Calculated properties

8-formula-unit CaTiO3 perovskite supercell with 1 Ce substituted for Ti, unstressed P1 phase
functional: r2SCAN+rVV10
remark: not checked against measurements
⟨Ca–X⟩ bond length: 2.444 Å
minimum bond length around Ca: 2.296 Å
effective number of nearest neighbors around Ca: 7.1
maximum deviation of calcium from its ideal crystallographic position: 0.34 Å
⟨Ti–X⟩ bond length: 1.945 Å
minimum bond length around Ti: 1.858 Å

β-trisilicon tetranitride, O-B pair (ON–BSi), N site surrounded by 3 Si atoms averaging 1.74 Å away, m_tot(q = -1) = 1 μB, m_tot(q = -2) = 0 μB, q = -2 not in its ground-state configuration
functional: DD-r2SCAN + one-dimensional multiphonon theory with HSE06 coupling
remark: one charge is never the lowest (negative U); the pair isn't bound at some charges; such values missed their lab check badly, and real capture can be far faster
direct multiphonon electron capture cross-section at room temperature, charge state -1: 1.3e-17 cm²

amorphous phase of In-Ga-Zn-O with 3:2:1 cation stoichiometry, O atom (bonded to 2 In and 2 Ga; 3.35 Å from the defect) at an O vacancy (charge +2; the missing O was bonded to 1 In, 1 Ga and 2 Zn; nearest metals In at 2.2 Å, Zn at 2.3 Å, Ga at 2.5 Å, Zn at 2.6 Å and In at 3.6 Å)
functional: DFT (r2SCAN)
remark: such values missed their lab check; a learned potential made the glass; includes a lasting rearrangement of the glass
¹⁷O quadrupole coupling constant (C_Q): 3.06 MHz
EFG asymmetry parameter η: 0.66

Mo5Si3-on-Mo5Si3(110) thermal ALD (Si-terminated starting surface, MoI4 pulse then Si3H8 pulse), doses: 10 Pa for 2 s then 100 Pa for 10 s, with 5 s purges
functional: a mean-field microkinetic model on optB88-vdW//rev-vdW-DF2 (worse than guessing on published processes)
remark: this model missed its lab check; growth from the precursor alone may be false; some by-products' volatility is assumed; unlimited, CVD-like growth from an endless supply of gas, off the film's composition
net per-cycle Mo growth at 400 °C: 0.29 atoms/nm²
net per-cycle Si growth at 400 °C: 0.59 atoms/nm²

a-La2Si2O7, reaction La-O + NH3 → La-NH2 + H-O of one molecule with one La-O bond, at one typical 2.64 Å bond of the attacked LaO8 unit, leaving-group O attached to 1 Si and 3 La, its other bonds at 94°, 98° and 113° to this one
functional: r2SCAN on r2SCAN+rVV10 geometries
remark: the same calculation in r2SCAN+rVV10 missed its lab check on reaction energies; a learned potential made the glass; other bonds change too; the search is unsure in glasses with a metal; the attacked bond doesn't fully break
E(product) − E(empty glass) − E(free molecule): 1.38 eV

stibnite antimony(III) sulfide, vanadium at the Sb position, Wyckoff position 4c, coordinated by 5 S at an average distance of 2.70 Å
functional: hybrid DFT (HSE06)
remark: less sure for a partly filled d or f shell; a charge may not be stable; this method missed its lab check
(2+/+) defect level above the top of the valence band: 0.02 eV
(2+/+) defect level below the bottom of the conduction band: 1.81 eV
(−/3−) defect level above the top of the valence band: 1.59 eV
(−/3−) defect level below the bottom of the conduction band: 0.25 eV

the product complex of the gas-phase abstraction Ni(tmeda)Cl2 + Cl → Ni(CH3N(CH3)CH2CHN(CH3)CH3)Cl2 + HCl, doublet; tmeda: tetramethylethylenediamine
functional: ωB97X-D3(BJ)
remark: spin-contaminated
scissile C–H bond distance: 3.32 Å
Mayer bond order for the carbon–hydrogen bond that undergoes cleavage in the reaction: 0.00
d(Cl–H) for the bond formed by the reaction: 1.32 Å
Mayer bond order of the Cl–H bond formed in the reaction: 0.86

Ni in Fm-3m, (775) surface, unreconstructed, vicinal to (111)
functional: r2SCAN+rVV10 on rescaled PBEsol geometries
remark: not checked against measurements
E_vac − E_F: 4.8 eV
observed: Ni (Fm-3m): work function = 5.15 eV (clean metal electrode)

AlH3(N(CH3)3) adsorbed on Al/Sc-terminated Al3Sc(111) precovered with 2.5 Me-amd per nm², 2.03 nm² cell, Me-amd: N,N'-dimethylacetamidinate
functional: optB88-vdW//rev-vdW-DF2
remark: the same calculation in rev-vdW-DF2 missed its lab check on clean surfaces; the layer rearranges into a higher form than its reference, and a lower one may exist; it may split as it lands; an adsorbed state may be short-lived; the clean surface's cell may differ in width
change in adsorption energy relative to the clean surface (positive = weaker binding): 0.25 eV

ordered Ga0.75Al0.25P in P-43m, no. 215, Pb at the Ga position (PbGa), ordered alloy
functional: hybrid DFT (HSE06)
remark: this method missed its lab check on levels
zero-phonon transition energy for hole capture by the q = 0 defect: 1.70 eV
relaxation energy E_rel (hole capture, initial charge 0): 0.23 eV
average vibrational quantum for hole capture by a center of charge 0: 38 meV
lower limit of the Huang-Rhys parameter for hole capture at q = 0: 6.1
ΔE_b (classical, nonradiative hole capture, q = 0): 2.32 eV
luminescence band maximum for radiative capture of a hole by the defect with charge 0: 1.47 eV

amorphous phase of In-Ga-Zn-O with 1:3:6 cation stoichiometry, O atom (of a hydroxyl; neighbours Ga at 1.89 Å (which has 4 O), Zn at 2.10 Å (5 O), Zn at 2.21 Å (4 O); H at 0.977 Å; 0.98 Å from the defect) at interstitial H (charge +1; as a hydroxyl; nearest metals Zn at 2.3 Å, Ga at 2.5 Å, Ga at 2.6 Å, Zn at 2.7 Å and Ga at 3.1 Å), smeared by 1 eV, energy axis anchored to the peak position measured for ZnO
functional: LAK with a full core hole on r2SCAN geometries
remark: not checked against measurements; a learned potential made the glass
X-ray absorption cross section at the single peak of the oxygen K edge: 1.60 Mb

aluminium (Al) in Fm-3m, no. 225, Y at a substitutional site (YAl)
functional: PBEsol on r2SCAN geometries
remark: not checked against measurements
solution energy of Y relative to bulk Y: -0.45 eV

hydroxylated α-Al2O3(0001) with a bridging OH density of 15.3 nm⁻², band of the antisymmetric deformation of CH3 bonded to Si (6 modes per cell) at the reacting site before the step O-SiMe3* + ZnEt2 → O-ZnEt* + SiMe3Et (earlier: SiMe3(NMe2) binds at O-H and loses NMe2 as HNMe2), computational cell 1.4 nm² in area
functional: r2SCAN+rVV10
remark: such values missed their lab check in r2SCAN+rVV10
lowest harmonic normal-mode frequency within the band: 1448 cm⁻¹
max. harmonic freq. in the band: 1490 cm⁻¹

indium gallium oxide (amorphous, 1 In per 5 Ga), Ga atom (bonded to 4 O and 1 H; to 4 O without the defect; 1.81 Å from the defect) at an O vacancy holding two H (charge +2; as one H on metal and a hydroxyl; the missing O was bonded to 1 In and 2 Ga; nearest metals Ga at 1.8 Å, Ga at 1.9 Å, In at 2.3 Å, Ga at 3.1 Å and Ga at 3.3 Å)
functional: HSE06 on r2SCAN geometries
remark: such values missed their lab check; a learned potential made the glass; the sign means little, as η is near 1
nuclear quadrupole coupling constant C_Q of ⁷¹Ga: 11.0 MHz

(101) surface of α-cristobalite SiO2 with 4.9 Q³ silanols/nm², band of the Hf-O stretch of O bonded to Hf and Sn (one mode per cell) at the reacting site after the step Sn-O-H* + HfCl4 → Sn-O-HfCl3* + HCl (earlier: SnCl4 binds at O-H and loses Cl as HCl, then H2O replaces the grafted group's Cl with OH, releasing HCl (three times)), computational cell 1.6 nm² in area
functional: DFT (PBEsol)
remark: the product may have lower forms
mean length of the bonds involved in the stretch: 1.979 Å

TiN(111) with a complete NH monolayer at the would-be N positions, O atom (bonded to O, and to Ti of the surface; one of 2 alike) of intact adsorbed O2, adsorbed at an areal density of 1.08/nm²
functional: r2SCAN ΔSCF on r2SCAN+rVV10 geometries
remark: not checked against measurements; an idealized termination; a bond of the surface opens
E_B(O 1s) + Φ(adsorbate-free surface) − E_B(O 1s of O bonded to 2 H in gas-phase H2O): -6.37 eV
initial-state O 1s binding energy shift (vs. O bound to 2 H in gaseous H2O, work function of the adsorbate-free surface added): -1.43 eV
final-state (FS) term of the O 1s CLS (ref. O bound to 2 H in H2O gas, adsorbate-free surface WF added): -4.94 eV

4H-carborundum, C-Sc pair (C_i–Sc_Si), Si_k site, net magnetic moment 0 μB when the charge is -1 and 1 μB when it is -2
functional: DFT (r2SCAN)
remark: this method missed its lab check
(−/2−) defect level above the top of the valence band: 2.32 eV
(−/2−) defect level below the bottom of the conduction band: 0.29 eV

P substituting for Cu at the coincidence interface of Al-terminated θ-CuAl2(001) with N-terminated WC-type TaN(0001), solute coverage 1 atom per 1.08 nm², 3:15 coincidence cell, 15° rotation, TaN strained 0.1% and -3.7%
functional: DFT (PBEsol)
remark: the same calculation in r2SCAN missed its lab check; an idealized interface, with no sites tried inside the TaN; the conductor would break within itself first; the fracture surfaces are metastable
Rice-Wang embrittlement energy per solute atom, signed negative for embrittlers and positive for cohesion enhancers, solute ending up on the CuAl2 fracture surface: -0.89 eV

reaction Hf(N(CH3)2)3(NH3)(Cp)* → Hf(N(CH3)2)2(NH3)(Cp)* + N(CH3)2* on Hf/N-terminated HfN(100)
functional: RPBE//rev-vdW-DF2
barrier height from the adsorbed reactant to the transition state: 0.86 eV

MoCl5* + SiCl3* → MoCl4* + SiCl4* over the Si-terminated (10-11) surface of the hexagonal polymorph of MoSi2
functional: harmonic transition-state theory on r2SCAN+rVV10//rev-vdW-DF2
remark: the same calculation in rev-vdW-DF2 missed its lab check on barriers; the surface itself rearranges; further bonds break past the saddle
log10(k_f/s⁻¹) at 200 °C, per site at unit coverages: 1.5
log10(k_f/s⁻¹) at 300 °C, per site at unit coverages: 3.5
log10(k_f/s⁻¹) at 400 °C, per site at unit coverages: 4.9
log10 of the backward rate constant in site⁻¹ s⁻¹ at 300 °C and unit coverages: 5.2

indium zinc oxide (amorphous, 1 In per 3 Zn), O atom (bonded to 1 In and 3 Zn; 3.04 Å from the defect) at an O vacancy with one H 3.0 Å away (charge -1; as H on metal; the missing O was bonded to 1 In and 3 Zn; the metals nearest to the vacant site are Zn at 1.4 Å, Zn at 1.5 Å, In at 2.1 Å, Zn at 2.5 Å and Zn at 3.2 Å)
functional: DFT (r2SCAN)
remark: such values missed their lab check; a learned potential made the glass; it may ionize in a larger cell; metals trap two of the electrons, and in HSE06 such forms are almost never as stable as charge +1
¹⁷O quadrupole coupling constant (C_Q): 4.28 MHz
EFG asymmetry parameter η: 0.72

gas-phase reaction of Pt(CH3)2(CO)2 with H2O giving the oxidative-addition product PtH(CH3)2(OH)(CO)2
functional: ωB97M-V//ωB97X-D3(BJ)
Eckart tunnelling correction κ for the highest-energy TS at 100 °C: 3.7
Eckart tunnelling correction κ for the highest-energy TS at 200 °C: 2.1
Eckart tunnelling correction κ for the highest-energy TS at 300 °C: 1.6
Eckart tunnelling correction κ for the highest-energy TS at 400 °C: 1.4

the reaction HCOOH* → COOH* + H* on Mo(110) precovered with 2.3 (EtCp) per nm², 1.75 nm² cell
functional: harmonic transition-state theory on optB88-vdW//rev-vdW-DF2
remark: the same calculation in rev-vdW-DF2 missed its lab check on clean surfaces' barriers; the barrier may be far too high, as the path may not begin at the reactant's lowest pose
log10 of the forward rate coefficient in s⁻¹ at 200 °C: 9.1
log10 of the forward rate coefficient in s⁻¹ at 300 °C: 9.9
log10 of the forward rate coefficient in s⁻¹ at 400 °C: 10.4
log10 of the backward rate constant in site⁻¹ s⁻¹ at 300 °C and unit coverages: 6.7

(001) surface of monoclinic ZrO2, hydroxylated with 7.5 bridging OH per nm², reaction O-H* + SiH3(NiPr2) → O-SiH3* + HNiPr2 (first ligand exchange), simulation box cross-sectional area: 1.07 nm2
functional: RPBE//r2SCAN+rVV10
remark: not checked against measurements; other bonds change too
adsorption energy E_ads of the reactant (negative = exothermic): 0.89 eV
reaction energy from separated reactants to separated products: -0.36 eV
reaction energy ΔE_r before product desorption, referenced to the separated reactants: 0.20 eV
desorption energy of the gas-phase product: -0.56 eV

the reaction AlCpI2* → AlCpI* + I* on Al-terminated D023-ZrAl3(110)
functional: harmonic transition-state theory on r2SCAN+rVV10//rev-vdW-DF2
remark: the same calculation in rev-vdW-DF2 missed its lab check on barriers
log10 of the forward rate coefficient in s⁻¹ at 200 °C: 11.5
log10 of the forward rate coefficient in s⁻¹ at 300 °C: 11.6
log10 of the forward rate coefficient in s⁻¹ at 400 °C: 11.8
log10 of the backward rate constant in site⁻¹ s⁻¹ at 300 °C and unit coverages: 8.5
base-10 logarithm of the reactive sticking coefficient at 300 °C: 0.0

isolated Na atom on suspended defect-free single-layer 2H-WSe2, strained 2% biaxially in tension
functional: r2SCAN+rVV10
remark: not checked against measurements
permeation barrier across the sheet, referenced to the landing site: 5.03 eV

gaseous MnCp(CO)(N2), name: carbonyl(cyclopentadienyl)(dinitrogen)manganese
functional: ωB97M-V//ωB97X-D3(BJ)
remark: not checked against measurements; a ground state's spin is unsure
IP_vert: 6.63 eV
adiabatic IE: 6.04 eV

Si–N bond cleavage by aqueous OH⁻ in the silicon nitride cluster model Si(OH)3-NHSiH3, associative path, 1 extra explicit water, 1 M etchant
functional: LC-ωPBE-D3(BJ)/SMD//B3LYP-D4
remark: this method missed its lab check; with so few waters the barrier may be far off; ωB97M-V's Si-N barriers are far below those from measured etch rates
ΔG‡(25 °C, largest rise from reactants or any earlier minimum): 52.3 kJ mol⁻¹
log10 of the reaction rate per bond in 1/s from the Eyring equation at 25 °C with 1 M etchant: 3.6

otherwise uncovered (110) surface of AlAs, reaction C2H5* + H* → C2H6(g) (recombinative desorption) at two top atoms that face each other across a trough (Al-C2H5 and As-H), slab model with a 1.36 nm² lateral cell
functional: transition-state theory on rev-vdW-DF2//r2SCAN+rVV10
remark: r2SCAN+rVV10 missed its lab check on barriers
log10 of the rate coefficient for crossing the barrier, in s⁻¹, at 400 °C: 6.0
log10 of the rate coefficient for crossing the barrier, in s⁻¹, at 550 °C: 7.2
log10 of the rate coefficient for crossing the barrier, in s⁻¹, at 700 °C: 8.0

reaction Ru(hfac)2(CO)2* → Ru(hfac)2(CO)* + CO* on Ru(0001) precovered with 5.0 H per nm², 1.59 nm² cell, hfac: hexafluoroacetylacetonate
functional: RPBE//rev-vdW-DF2
remark: the search may have missed a lower arrangement of the layer; the reactant is unbound in this method, so this means little; the top lies below the separated reactants or products
barrier height from the adsorbed reactant to the transition state: -0.57 eV

zinc-blende GaAs in F-43m, Be on Ga's site next to a vacancy of As, net spin 1 μB at charge +1 and 0 μB at charge 0, in a metastable form at charge +1 and 0
functional: DFT (r2SCAN)
remark: one charge is never the lowest (negative U); one charge would lose its carrier to a band; this method missed its lab check
(+/0) defect level above the top of the valence band: -0.10 eV
(+/0) defect level below the bottom of the conduction band: 1.06 eV

gaseous BHFCl, name: chlorofluoroborane
functional: binary-encounter-Bethe (BEB) theory on G0W0 levels//ωB97X-D3(BJ)
remark: not checked against measurements
electron-impact TICS at 15 eV: 0.426 Å²
electron-impact TICS at 20 eV: 1.63 Å²
electron-impact TICS at 30 eV: 3.72 Å²
electron-impact TICS at 50 eV: 5.62 Å²
electron-impact TICS at 70 eV: 6.15 Å²
electron-impact TICS at 100 eV: 6.15 Å²